Computed values

When Li2O(111) [Fm-3m] on a CeO2(111) [Fm-3m] substrate is calculated with r²SCAN+rVV10, the separation work is 0.491 J/m², the shortest interfacial contact distance is 2.05 Å and the interface dipole potential step ΔV is -0.582 eV.
We ran r²SCAN+rVV10 on Cmcm HfGe2(010) on Fm-3m SrO(100) (remark: this method failed a lab check: work of separation) and found that its separation work is 1.88 J/m².